DFT results

| Crystal | System | Functional | Remark | Change in defect formation energy at -2% biaxial strain in the (001) plane, most favorable orientation, charge state -1, Fermi level at the VBM [meV] |
|---|---|---|---|---|
| GaP | pair made of a vacancy on the gallium sublattice and oxygen at the phosphorus position, energetically preferred configuration in each charge state | HSE06 hybrid DFT | it may have changed its form; not checked against measurements | -518 |